[r²SCAN+rVV10] a free-standing (-111) film of 5 cation layers cut from monoclinic (P21/c) ZrO2, with 1 H2O taken up on each face per 44 Å² cell (remark: not checked against measurements): surface stress σ_s parallel to the 6.76 Å side of the cell (+ tensile, − compressive) = 3.06 N/m, surface stress f_⊥ (perpendicular to the 6.76 Å cell edge, positive for tension) = 2.53 N/m, magnitude of the surface shear stress along the 6.76 Å cell edge = 0.50 N/m